Relaxed structures from a DFT study of SiH3 adsorbed on Ni/Si-terminated NiSi(111) precovered with 1.9 Me-amd per nm²

They can include metastable forms and reference structures, such as a clean host or a free molecule. Learned potentials proposed many of the starting structures, and made any amorphous part.

A slab (C12H30N6Ni56Si65), relaxed in rev-vdW-DF2 with the first 68 atoms held:
169
Lattice="12.7812 0 0 -2.3901 12.0786 0 0 0 25" pbc="T T F"
Si 12.391 1.375 6
Si 5.402 4.395 6
Si 11.195 7.415 6
Si 4.207 10.434 6
Ni 7.761 0.351 6.214
Ni 0.773 3.371 6.214
Ni 6.566 6.391 6.214
Ni -0.422 9.41 6.214
Si 2.795 2.331 6.349
Si 8.588 5.351 6.349
Si 1.6 8.37 6.349
Si 7.393 11.39 6.349
Si 8.068 2.721 6.425
Si 1.08 5.741 6.425
Si 6.873 8.76 6.425
Si -0.115 11.78 6.425
Ni 10.09 1.681 6.56
Ni 3.102 4.701 6.56
Ni 8.895 7.721 6.56
Ni 1.907 10.74 6.56
Si 5.46 0.657 6.774
Si 11.253 3.677 6.774
Si 4.265 6.697 6.774
Si 10.058 9.716 6.774
Ni 4.741 2.824 7.511
Ni 10.534 5.844 7.511
Ni 3.546 8.863 7.511
Ni 9.339 11.883 7.511
Ni 1.213 1.257 7.78
Ni 7.007 4.277 7.78
Ni 0.018 7.296 7.78
Ni 5.811 10.316 7.78
Si 7.483 0.404 8.517
Si 0.494 3.424 8.517
Si 6.288 6.443 8.517
Si -0.701 9.463 8.517
Ni 8.646 2.4 8.731
Ni 1.658 5.42 8.731
Ni 7.451 8.439 8.731
Ni 0.463 11.459 8.731
Si 10.668 1.36 8.866
Si 3.16 1.75 8.942
Si 3.68 4.379 8.866
Si 8.953 4.77 8.942
Si 9.473 7.399 8.866
Si 1.965 7.789 8.942
Si 2.485 10.419 8.866
Si 7.758 10.809 8.942
Ni 5.182 0.71 9.077
Ni 10.975 3.73 9.077
Ni 3.987 6.749 9.077
Ni 9.78 9.769 9.077
Si 6.345 2.706 9.291
Si -0.643 5.725 9.291
Si 5.15 8.745 9.291
Si -1.838 11.765 9.291
Ni -0.167 1.853 10.028
Ni 5.627 4.873 10.028
Ni -1.362 7.892 10.028
Ni 4.432 10.912 10.028
Ni 9.087 0.286 10.296
Ni 2.099 3.305 10.296
Ni 7.892 6.325 10.296
Ni 0.903 9.345 10.296
Si 8.368 2.453 11.033
Si 1.38 5.472 11.033
Si 7.173 8.492 11.033
Si 0.185 11.512 11.033
Ni 3.717 1.439 11.237
Ni 9.542 4.473 11.238
Ni 2.51 7.477 11.264
Ni 8.308 10.497 11.272
Si 5.764 0.399 11.39
Si 11.033 0.783 11.423
Si 11.567 3.403 11.39
Si 4.54 6.419 11.393
Si 10.338 9.426 11.412
Si 2.831 9.862 11.438
Si 4.028 3.824 11.472
Si 9.829 6.84 11.46
Ni 4.818 8.771 11.504
Ni 6.061 2.756 11.616
Ni -0.951 5.756 11.552
Ni -2.129 11.782 11.564
Si 7.269 4.717 11.709
Si 1.423 1.726 11.857
Si 0.223 7.754 11.881
Si 6.01 10.781 11.867
Ni 7.702 0.896 12.59
Ni 0.721 3.931 12.571
Ni 6.442 6.94 12.609
Ni -0.497 9.952 12.599
Ni 9.959 2.359 12.793
Ni 1.751 11.422 12.813
Ni 3.03 5.443 12.922
Ni 8.71 8.359 12.858
Ni 11.53 0.463 13.634
Si 3.413 1.415 13.588
Si 9.18 4.368 13.624
Si 2.26 7.485 13.638
Ni 4.522 3.478 13.697
Ni 10.232 6.459 13.703
Si 5.453 8.657 13.71
Ni 3.367 9.542 13.656
Si 8.049 10.465 13.656
Ni 6.868 4.474 13.848
Si 11.89 2.838 13.917
Si -0.529 5.433 13.87
Si 10.667 8.85 13.939
Si -1.741 11.404 13.941
Si 3.695 11.902 13.929
Si 6.376 2.271 14.027
Si 5.029 5.774 14.073
Si 9.361 0.717 14.238
Ni 1.074 1.632 14.16
Si 2.337 3.692 14.217
Si 7.96 6.517 14.221
Ni -0.07 7.752 14.182
Si 1.155 9.73 14.235
Ni 5.745 10.866 14.186
H 1.435 12.045 15.823
H 0.991 1.456 15.875
H 9.965 2.96 15.873
H 3.114 5.781 15.934
N 5.132 6.324 15.872
N 9.136 1.049 16.013
N 7.444 6.88 15.963
N 0.92 10.032 16.011
Si 1.578 2.884 16.248
H 9.462 7.374 16.166
N -0.018 7.932 16.185
N 5.643 11.112 16.167
H 4.378 9.46 16.277
H -1.085 6.149 16.405
C 6.236 6.694 16.546
C 3.882 6.149 16.626
C 1.249 11.317 16.624
C 9.66 2.252 16.654
C 8.534 0.091 16.766
C 8.565 7.333 16.801
C 0.454 9.007 16.775
H 0.474 3.556 17.011
C -0.479 6.829 17.019
H 3.522 7.111 17.032
C 4.96 10.098 16.958
H 2.671 2.509 17.208
H 8.39 8.349 17.195
H 2.159 11.268 17.247
H 0.412 11.698 17.23
H 10.546 2.04 17.277
H 8.888 2.747 17.266
H 3.99 5.415 17.44
H 0.365 6.239 17.422
H 5.682 9.458 17.497
H 8.772 6.639 17.632
H 4.262 10.533 17.695
H -1.099 7.173 17.865
C 6.14 6.835 18.045
C 8.471 0.289 18.259
C 0.513 9.124 18.278
H 5.148 7.167 18.363
H 6.876 7.538 18.443
H 7.648 0.975 18.521
H 6.329 5.853 18.515
H 9.4 0.735 18.634
H 1.211 9.902 18.6
H 0.824 8.171 18.725
H -0.48 9.371 18.69
H 5.916 11.423 18.784

A slab (C12H30N6Ni56Si65), relaxed in rev-vdW-DF2 with the first 68 atoms held:
169
Lattice="12.7812 0 0 -2.3901 12.0786 0 0 0 25" pbc="T T F"
Si 12.391 1.375 6
Si 5.402 4.395 6
Si 11.195 7.415 6
Si 4.207 10.434 6
Ni 7.761 0.351 6.214
Ni 0.773 3.371 6.214
Ni 6.566 6.391 6.214
Ni -0.422 9.41 6.214
Si 2.795 2.331 6.349
Si 8.588 5.351 6.349
Si 1.6 8.37 6.349
Si 7.393 11.39 6.349
Si 8.068 2.721 6.425
Si 1.08 5.741 6.425
Si 6.873 8.76 6.425
Si -0.115 11.78 6.425
Ni 10.09 1.681 6.56
Ni 3.102 4.701 6.56
Ni 8.895 7.721 6.56
Ni 1.907 10.74 6.56
Si 5.46 0.657 6.774
Si 11.253 3.677 6.774
Si 4.265 6.697 6.774
Si 10.058 9.716 6.774
Ni 4.741 2.824 7.511
Ni 10.534 5.844 7.511
Ni 3.546 8.863 7.511
Ni 9.339 11.883 7.511
Ni 1.213 1.257 7.78
Ni 7.007 4.277 7.78
Ni 0.018 7.296 7.78
Ni 5.811 10.316 7.78
Si 7.483 0.404 8.517
Si 0.494 3.424 8.517
Si 6.288 6.443 8.517
Si -0.701 9.463 8.517
Ni 8.646 2.4 8.731
Ni 1.658 5.42 8.731
Ni 7.451 8.439 8.731
Ni 0.463 11.459 8.731
Si 10.668 1.36 8.866
Si 3.16 1.75 8.942
Si 3.68 4.379 8.866
Si 8.953 4.77 8.942
Si 9.473 7.399 8.866
Si 1.965 7.789 8.942
Si 2.485 10.419 8.866
Si 7.758 10.809 8.942
Ni 5.182 0.71 9.077
Ni 10.975 3.73 9.077
Ni 3.987 6.749 9.077
Ni 9.78 9.769 9.077
Si 6.345 2.706 9.291
Si -0.643 5.725 9.291
Si 5.15 8.745 9.291
Si -1.838 11.765 9.291
Ni -0.167 1.853 10.028
Ni 5.627 4.873 10.028
Ni -1.362 7.892 10.028
Ni 4.432 10.912 10.028
Ni 9.087 0.286 10.296
Ni 2.099 3.305 10.296
Ni 7.892 6.325 10.296
Ni 0.903 9.345 10.296
Si 8.368 2.453 11.033
Si 1.38 5.472 11.033
Si 7.173 8.492 11.033
Si 0.185 11.512 11.033
Ni 3.732 1.443 11.248
Ni 9.502 4.464 11.26
Ni 2.521 7.481 11.264
Ni 8.312 10.504 11.255
Si 5.768 0.381 11.392
Si 11.543 3.394 11.414
Si 4.037 3.813 11.437
Si 4.562 6.415 11.401
Si 9.827 6.84 11.431
Si 10.363 9.461 11.39
Si 2.842 9.853 11.429
Si 11.023 0.795 11.461
Ni -0.949 5.749 11.546
Ni 4.85 8.764 11.55
Ni 6.043 2.73 11.552
Ni -2.122 11.816 11.598
Si 1.443 1.723 11.762
Si 7.207 4.742 11.877
Si 0.227 7.753 11.87
Si 6.013 10.781 11.871
Ni 7.7 0.921 12.6
Ni 0.717 3.91 12.551
Ni 6.495 6.952 12.611
Ni -0.478 9.963 12.594
Ni 9.948 2.381 12.839
Ni 2.94 5.365 12.813
Ni 8.747 8.412 12.816
Ni 1.756 11.425 12.814
Si 3.388 1.407 13.619
Ni 4.517 3.486 13.643
Si 9.234 4.448 13.631
Ni 10.348 6.519 13.637
Si 2.265 7.447 13.646
Ni 3.349 9.538 13.635
Si 8.026 10.486 13.621
Ni 11.523 0.482 13.685
Ni 1.051 1.603 13.943
Si 6.491 2.44 13.88
Si -0.466 5.419 13.87
Si 4.86 5.86 13.936
Si 5.315 8.48 13.884
Si 10.708 8.882 13.914
Si 3.694 11.919 13.912
Si 11.919 2.851 13.99
Si -1.735 11.413 13.984
Si 9.336 0.677 14.25
Ni 6.907 4.764 14.18
Si 8.159 6.708 14.242
Ni -0.056 7.754 14.17
Si 1.161 9.722 14.239
Ni 5.709 10.801 14.173
Si 2.294 3.599 14.253
H 1.631 11.991 15.842
H 9.865 2.908 15.901
H 8.82 8.911 15.859
N 9.101 0.97 16.027
N 7.925 7.03 16.016
N 0.911 10.039 16.01
N 6.786 5.027 16.166
N -0.156 7.998 16.158
N 5.58 11.043 16.163
H 5.532 3.361 16.308
H 11.32 6.377 16.325
H 4.085 9.592 16.279
Si 2.02 3.959 16.557
C 8.428 8.25 16.644
C 1.287 11.309 16.63
C 9.639 2.164 16.676
C 8.499 0.002 16.772
C 7.28 6.09 16.761
C 0.331 9.059 16.76
C 4.843 10.049 16.932
H 0.598 3.888 17.034
C 6.036 4.071 16.975
H 2.571 5.291 16.999
C -0.782 6.957 16.965
H 0.425 11.786 17.125
H 10.575 1.957 17.225
H 7.627 8.798 17.165
H 2.779 2.912 17.325
H 5.502 9.232 17.28
H 8.903 2.614 17.36
H -0.032 6.259 17.375
H 9.249 8.046 17.352
H 2.11 11.194 17.355
H 6.7 3.491 17.644
H 5.262 4.561 17.589
H -1.371 7.371 17.801
H 4.326 10.48 17.804
C 7.132 6.299 18.247
C 8.475 0.167 18.271
C 0.272 9.218 18.259
H 6.136 6.715 18.473
H 9.388 0.661 18.623
H 7.619 0.789 18.584
H 7.884 6.987 18.644
H -0.725 9.567 18.573
H 1.007 9.944 18.62
H 7.215 5.346 18.783
H 0.461 8.258 18.754
H 6.002 11.278 18.776

A slab (C12H30N6Ni56Si65), relaxed in rev-vdW-DF2 with the first 68 atoms held:
169
Lattice="12.7812 0 0 -2.3901 12.0786 0 0 0 25" pbc="T T F"
Si 12.391 1.375 6
Si 5.402 4.395 6
Si 11.195 7.415 6
Si 4.207 10.434 6
Ni 7.761 0.351 6.214
Ni 0.773 3.371 6.214
Ni 6.566 6.391 6.214
Ni -0.422 9.41 6.214
Si 2.795 2.331 6.349
Si 8.588 5.351 6.349
Si 1.6 8.37 6.349
Si 7.393 11.39 6.349
Si 8.068 2.721 6.425
Si 1.08 5.741 6.425
Si 6.873 8.76 6.425
Si -0.115 11.78 6.425
Ni 10.09 1.681 6.56
Ni 3.102 4.701 6.56
Ni 8.895 7.721 6.56
Ni 1.907 10.74 6.56
Si 5.46 0.657 6.774
Si 11.253 3.677 6.774
Si 4.265 6.697 6.774
Si 10.058 9.716 6.774
Ni 4.741 2.824 7.511
Ni 10.534 5.844 7.511
Ni 3.546 8.863 7.511
Ni 9.339 11.883 7.511
Ni 1.213 1.257 7.78
Ni 7.007 4.277 7.78
Ni 0.018 7.296 7.78
Ni 5.811 10.316 7.78
Si 7.483 0.404 8.517
Si 0.494 3.424 8.517
Si 6.288 6.443 8.517
Si -0.701 9.463 8.517
Ni 8.646 2.4 8.731
Ni 1.658 5.42 8.731
Ni 7.451 8.439 8.731
Ni 0.463 11.459 8.731
Si 10.668 1.36 8.866
Si 3.16 1.75 8.942
Si 3.68 4.379 8.866
Si 8.953 4.77 8.942
Si 9.473 7.399 8.866
Si 1.965 7.789 8.942
Si 2.485 10.419 8.866
Si 7.758 10.809 8.942
Ni 5.182 0.71 9.077
Ni 10.975 3.73 9.077
Ni 3.987 6.749 9.077
Ni 9.78 9.769 9.077
Si 6.345 2.706 9.291
Si -0.643 5.725 9.291
Si 5.15 8.745 9.291
Si -1.838 11.765 9.291
Ni -0.167 1.853 10.028
Ni 5.627 4.873 10.028
Ni -1.362 7.892 10.028
Ni 4.432 10.912 10.028
Ni 9.087 0.286 10.296
Ni 2.099 3.305 10.296
Ni 7.892 6.325 10.296
Ni 0.903 9.345 10.296
Si 8.368 2.453 11.033
Si 1.38 5.472 11.033
Si 7.173 8.492 11.033
Si 0.185 11.512 11.033
Ni 3.716 1.439 11.238
Ni 9.542 4.473 11.239
Ni 2.509 7.478 11.265
Ni 8.307 10.498 11.273
Si 5.763 0.399 11.388
Si 11.033 0.783 11.422
Si 11.566 3.404 11.389
Si 4.539 6.419 11.394
Si 10.338 9.426 11.411
Si 2.83 9.862 11.439
Si 4.028 3.823 11.472
Si 9.829 6.84 11.459
Ni 4.818 8.772 11.503
Ni 6.061 2.756 11.616
Ni -0.951 5.756 11.551
Ni -2.13 11.782 11.564
Si 7.269 4.717 11.71
Si 1.423 1.726 11.857
Si 0.222 7.754 11.884
Si 6.01 10.781 11.867
Ni 7.703 0.894 12.589
Ni 0.721 3.931 12.57
Ni 6.441 6.939 12.607
Ni -0.498 9.952 12.599
Ni 9.958 2.357 12.791
Ni 1.749 11.421 12.812
Ni 3.03 5.442 12.922
Ni 8.71 8.357 12.856
Ni 11.527 0.462 13.636
Si 3.409 1.411 13.591
Si 9.182 4.362 13.631
Si 2.257 7.483 13.642
Ni 4.522 3.475 13.698
Ni 10.232 6.456 13.702
Si 5.451 8.658 13.707
Ni 3.364 9.54 13.658
Si 8.05 10.462 13.659
Si 11.889 2.836 13.911
Ni 6.869 4.47 13.851
Si -0.525 5.437 13.865
Si 10.666 8.848 13.936
Si -1.742 11.405 13.94
Si 3.697 11.896 13.92
Si 6.375 2.267 14.025
Si 5.031 5.77 14.074
Si 9.361 0.72 14.241
Ni 1.073 1.633 14.159
Si 2.337 3.691 14.215
Si 7.961 6.513 14.217
Ni -0.069 7.754 14.188
Si 1.151 9.733 14.239
Ni 5.749 10.866 14.19
H 0.977 1.47 15.877
H 3.129 5.736 15.947
N 5.13 6.338 15.868
H 1.623 12 15.857
N 9.082 1.089 16
H 10.296 2.792 15.956
N 7.441 6.9 15.951
N 0.887 10.05 16.009
Si 1.569 2.896 16.248
H 9.469 7.339 16.175
N -0.038 7.944 16.197
N 5.603 11.145 16.165
H 4.755 9.252 16.347
H -0.97 6.082 16.378
C 6.227 6.746 16.531
C 9.582 2.305 16.635
C 3.878 6.17 16.621
C 1.169 11.348 16.615
C 8.383 0.184 16.737
H 8.768 3.026 16.83
C 8.554 7.384 16.783
C 0.391 9.041 16.778
H 0.463 3.575 17
C -0.493 6.83 17.024
H 3.481 7.142 16.964
C 4.887 10.153 16.958
H 0.245 11.838 16.965
H 8.405 8.435 17.084
H 2.656 2.522 17.214
H 3.877 10.499 17.242
H 4.001 5.49 17.478
H 0.347 6.331 17.541
H 1.873 11.274 17.46
H 10.115 2.085 17.574
H 8.709 6.757 17.675
H -1.237 7.141 17.778
H 5.439 9.885 17.875
C 6.127 7.003 18.014
C 8.085 0.517 18.175
H 7.75 1.56 18.261
H 5.105 7.231 18.324
H 6.768 7.835 18.321
C 0.386 9.249 18.271
H -0.273 10.091 18.539
H 6.456 6.107 18.57
H 1.395 9.51 18.624
H 4.915 11.95 18.587
H 8.987 0.411 18.8
H 0.053 8.362 18.813

A slab (C12H30N6Ni56Si65), relaxed in rev-vdW-DF2 with the first 68 atoms held:
169
Lattice="12.7812 0 0 -2.3901 12.0786 0 0 0 25" pbc="T T F"
Si 12.391 1.375 6
Si 5.402 4.395 6
Si 11.195 7.415 6
Si 4.207 10.434 6
Ni 7.761 0.351 6.214
Ni 0.773 3.371 6.214
Ni 6.566 6.391 6.214
Ni -0.422 9.41 6.214
Si 2.795 2.331 6.349
Si 8.588 5.351 6.349
Si 1.6 8.37 6.349
Si 7.393 11.39 6.349
Si 8.068 2.721 6.425
Si 1.08 5.741 6.425
Si 6.873 8.76 6.425
Si -0.115 11.78 6.425
Ni 10.09 1.681 6.56
Ni 3.102 4.701 6.56
Ni 8.895 7.721 6.56
Ni 1.907 10.74 6.56
Si 5.46 0.657 6.774
Si 11.253 3.677 6.774
Si 4.265 6.697 6.774
Si 10.058 9.716 6.774
Ni 4.741 2.824 7.511
Ni 10.534 5.844 7.511
Ni 3.546 8.863 7.511
Ni 9.339 11.883 7.511
Ni 1.213 1.257 7.78
Ni 7.007 4.277 7.78
Ni 0.018 7.296 7.78
Ni 5.811 10.316 7.78
Si 7.483 0.404 8.517
Si 0.494 3.424 8.517
Si 6.288 6.443 8.517
Si -0.701 9.463 8.517
Ni 8.646 2.4 8.731
Ni 1.658 5.42 8.731
Ni 7.451 8.439 8.731
Ni 0.463 11.459 8.731
Si 10.668 1.36 8.866
Si 3.16 1.75 8.942
Si 3.68 4.379 8.866
Si 8.953 4.77 8.942
Si 9.473 7.399 8.866
Si 1.965 7.789 8.942
Si 2.485 10.419 8.866
Si 7.758 10.809 8.942
Ni 5.182 0.71 9.077
Ni 10.975 3.73 9.077
Ni 3.987 6.749 9.077
Ni 9.78 9.769 9.077
Si 6.345 2.706 9.291
Si -0.643 5.725 9.291
Si 5.15 8.745 9.291
Si -1.838 11.765 9.291
Ni -0.167 1.853 10.028
Ni 5.627 4.873 10.028
Ni -1.362 7.892 10.028
Ni 4.432 10.912 10.028
Ni 9.087 0.286 10.296
Ni 2.099 3.305 10.296
Ni 7.892 6.325 10.296
Ni 0.903 9.345 10.296
Si 8.368 2.453 11.033
Si 1.38 5.472 11.033
Si 7.173 8.492 11.033
Si 0.185 11.512 11.033
Ni 3.721 1.437 11.239
Ni 9.504 4.465 11.255
Ni 2.522 7.482 11.261
Ni 8.313 10.502 11.254
Si 5.769 0.384 11.393
Si 11.024 0.795 11.437
Si 11.55 3.405 11.396
Si 4.037 3.818 11.43
Si 4.576 6.423 11.397
Si 9.827 6.838 11.433
Si 10.362 9.447 11.395
Si 2.84 9.857 11.431
Ni -0.947 5.752 11.546
Ni 6.044 2.733 11.553
Ni 4.848 8.769 11.551
Ni -2.134 11.795 11.564
Si 1.431 1.723 11.858
Si 7.208 4.745 11.876
Si 0.226 7.757 11.87
Si 6.016 10.78 11.87
Ni 7.707 0.918 12.594
Ni 0.723 3.917 12.564
Ni 6.509 6.957 12.605
Ni -0.477 9.97 12.589
Ni 9.943 2.376 12.822
Ni 2.96 5.41 12.813
Ni 8.752 8.413 12.819
Ni 1.762 11.438 12.812
Ni 11.529 0.485 13.647
Si 3.439 1.439 13.593
Ni 4.551 3.516 13.638
Si 9.242 4.452 13.625
Ni 10.354 6.526 13.641
Si 2.267 7.481 13.642
Ni 3.352 9.561 13.641
Si 8.038 10.487 13.622
Si 6.516 2.443 13.881
Si 11.889 2.859 13.935
Si -0.465 5.437 13.872
Si 5.312 8.483 13.884
Si 10.707 8.89 13.93
Si -1.732 11.428 13.937
Si 3.7 11.939 13.93
Si 4.89 5.896 13.952
Si 9.345 0.673 14.241
Ni 1.089 1.657 14.161
Si 2.364 3.711 14.213
Ni 6.918 4.768 14.181
Si 8.166 6.713 14.243
Ni -0.05 7.768 14.169
Si 1.158 9.743 14.235
Ni 5.718 10.804 14.171
H 1.512 12.039 15.834
H 1.014 1.502 15.881
H 9.882 2.911 15.889
H 8.751 8.943 15.879
N 9.126 0.97 16.02
N 7.944 7.022 16.02
N 0.916 10.047 16.009
N 6.81 5.016 16.173
N -0.099 7.983 16.165
N 5.61 11.042 16.163
Si 1.618 2.925 16.252
H 5.503 3.391 16.294
H 4.086 9.625 16.297
H 11.35 6.39 16.357
C 1.281 11.319 16.63
C 9.676 2.161 16.664
C 8.47 8.225 16.66
C 7.326 6.067 16.77
C 0.388 9.044 16.765
C 6.146 12.076 16.77
C 4.886 10.038 16.93
H 0.525 3.606 17.02
C 6.058 4.053 16.971
C -0.668 6.904 16.96
H 10.623 1.953 17.193
H 2.716 2.535 17.199
H 0.099 6.153 17.224
H 5.542 9.19 17.205
H 0.446 11.732 17.218
H 9.368 8.017 17.268
H 7.711 8.709 17.295
H 2.175 11.234 17.272
H 8.954 2.605 17.367
H 6.724 3.42 17.588
H 5.322 4.542 17.633
H 4.425 10.442 17.845
H -1.147 7.262 17.886
C 8.542 0.155 18.271
C 7.257 6.263 18.264
C 0.4 9.184 18.268
H 6.408 6.915 18.529
H 9.465 0.643 18.607
H 7.697 0.78 18.605
H 8.17 6.739 18.642
H -0.572 9.553 18.635
H 1.168 9.891 18.598
H 0.594 8.217 18.746
H 7.122 5.31 18.784
H 6.077 11.264 18.773

A slab (C12H27N6Ni56Si64), relaxed in rev-vdW-DF2 with the first 68 atoms held:
165
Lattice="12.7812 0 0 -2.3901 12.0786 0 0 0 25" pbc="T T F"
Si 12.391 1.375 6
Si 5.402 4.395 6
Si 11.195 7.415 6
Si 4.207 10.434 6
Ni 7.761 0.351 6.214
Ni 0.773 3.371 6.214
Ni 6.566 6.391 6.214
Ni -0.422 9.41 6.214
Si 2.795 2.331 6.349
Si 8.588 5.351 6.349
Si 1.6 8.37 6.349
Si 7.393 11.39 6.349
Si 8.068 2.721 6.425
Si 1.08 5.741 6.425
Si 6.873 8.76 6.425
Si -0.115 11.78 6.425
Ni 10.09 1.681 6.56
Ni 3.102 4.701 6.56
Ni 8.895 7.721 6.56
Ni 1.907 10.74 6.56
Si 5.46 0.657 6.774
Si 11.253 3.677 6.774
Si 4.265 6.697 6.774
Si 10.058 9.716 6.774
Ni 4.741 2.824 7.511
Ni 10.534 5.844 7.511
Ni 3.546 8.863 7.511
Ni 9.339 11.883 7.511
Ni 1.213 1.257 7.78
Ni 7.007 4.277 7.78
Ni 0.018 7.296 7.78
Ni 5.811 10.316 7.78
Si 7.483 0.404 8.517
Si 0.494 3.424 8.517
Si 6.288 6.443 8.517
Si -0.701 9.463 8.517
Ni 8.646 2.4 8.731
Ni 1.658 5.42 8.731
Ni 7.451 8.439 8.731
Ni 0.463 11.459 8.731
Si 10.668 1.36 8.866
Si 3.16 1.75 8.942
Si 3.68 4.379 8.866
Si 8.953 4.77 8.942
Si 9.473 7.399 8.866
Si 1.965 7.789 8.942
Si 2.485 10.419 8.866
Si 7.758 10.809 8.942
Ni 5.182 0.71 9.077
Ni 10.975 3.73 9.077
Ni 3.987 6.749 9.077
Ni 9.78 9.769 9.077
Si 6.345 2.706 9.291
Si -0.643 5.725 9.291
Si 5.15 8.745 9.291
Si -1.838 11.765 9.291
Ni -0.167 1.853 10.028
Ni 5.627 4.873 10.028
Ni -1.362 7.892 10.028
Ni 4.432 10.912 10.028
Ni 9.087 0.286 10.296
Ni 2.099 3.305 10.296
Ni 7.892 6.325 10.296
Ni 0.903 9.345 10.296
Si 8.368 2.453 11.033
Si 1.38 5.472 11.033
Si 7.173 8.492 11.033
Si 0.185 11.512 11.033
Ni 3.734 1.419 11.21
Ni 9.5 4.463 11.259
Ni 2.521 7.481 11.259
Ni 8.312 10.504 11.252
Si 5.773 0.379 11.39
Si 11.539 3.394 11.404
Si 4.553 6.405 11.402
Si 9.823 6.844 11.43
Si 10.364 9.46 11.393
Si 2.845 9.851 11.425
Si 11.023 0.793 11.466
Ni 6.043 2.729 11.547
Si 4.025 3.795 11.471
Ni -0.957 5.751 11.537
Ni 4.85 8.76 11.549
Ni -2.122 11.815 11.592
Si 1.448 1.73 11.794
Si 7.203 4.741 11.878
Si 0.225 7.754 11.862
Si 6.013 10.781 11.871
Ni 0.721 3.906 12.518
Ni 7.698 0.926 12.605
Ni 6.491 6.951 12.605
Ni -0.48 9.97 12.596
Ni 9.954 2.388 12.842
Ni 2.928 5.356 12.841
Ni 8.749 8.417 12.817
Ni 1.76 11.422 12.805
Si 3.427 1.41 13.584
Si 9.229 4.455 13.63
Ni 10.347 6.526 13.635
Si 2.27 7.456 13.637
Ni 3.352 9.546 13.633
Si 8.041 10.499 13.618
Ni 11.533 0.502 13.692
Ni 4.516 3.507 13.687
Si -0.483 5.404 13.847
Si 6.488 2.448 13.883
Si 4.861 5.883 13.945
Si 5.313 8.482 13.881
Si 10.708 8.892 13.927
Si 3.691 11.925 13.916
Ni 1.077 1.632 13.994
Si 11.935 2.871 13.997
Si -1.718 11.438 13.981
Si 9.339 0.682 14.247
Ni 6.902 4.773 14.183
Si 8.158 6.714 14.236
Ni -0.055 7.745 14.156
Si 1.16 9.717 14.23
Ni 5.715 10.804 14.169
Si 2.292 3.564 14.299
H 1.538 11.996 15.836
H 9.827 2.922 15.9
H 8.747 8.949 15.867
N 9.107 0.968 16.026
N 7.94 7.028 16.015
N 0.918 10.012 16.006
N -0.096 7.947 16.149
N 6.796 5.029 16.173
N 5.604 11.032 16.161
H 5.493 3.402 16.306
H 4.095 9.6 16.292
H 11.306 6.395 16.35
C 1.284 11.282 16.63
C 9.634 2.167 16.674
C 8.477 8.228 16.651
C 7.318 6.079 16.767
C 0.39 9.004 16.757
C 6.134 12.068 16.772
C -0.658 6.853 16.928
C 4.89 10.02 16.926
C 6.042 4.073 16.978
H 0.096 6.064 17.103
H 10.586 1.976 17.2
H 9.384 8.018 17.244
H 5.554 9.179 17.202
H 0.441 11.707 17.198
H 7.728 8.712 17.298
H 2.164 11.189 17.289
H 8.904 2.596 17.378
H 6.707 3.449 17.606
H 5.303 4.568 17.631
H 4.424 10.419 17.841
H -1.064 7.178 17.899
C 8.53 0.138 18.274
C 7.249 6.277 18.26
C 0.402 9.133 18.261
H 6.385 6.911 18.526
H 9.442 0.645 18.61
H 7.671 0.74 18.614
H 8.151 6.773 18.637
H -0.586 9.447 18.636
H 1.135 9.874 18.596
H 0.647 8.172 18.729
H 7.134 5.322 18.782
H 6.088 11.242 18.769
